DFT results

- MoS10Ta2W2, free-standing 2D crystal: rev-vdW-DF2 ionization potential 5.92 eV